Simulation summary

- ordered ThTe$_{0.5}$Se$_{0.5}$ (R-3m): r2SCAN+rVV10 (remark: with spin-orbit coupling) ΔE vs. competing phases 52 meV/atom
- Li$_{6}$CdGe$_{3}$Te$_{2}$Se$_{4}$S$_{4}$ (C2): HSE calculated VBM–CBM gap 2.8 eV
- La2WO6 (Fddd): r²SCAN crystallographic density D$_{x}$ 7.17 g/cm³, ΔE vs. competing phases 199 meV/atom, atomisation energy per atom 6.73 eV/atom
- YNi$_{4}$As$_{2}$ (P4$_{2}$/mnm): r²SCAN crystallographic density D$_{x}$ 8.10 g/cm³, ΔE vs. competing phases 9 meV/atom, atomisation energy per atom 4.71 eV/atom, Fermi-level density of states 0.73 per eV per atom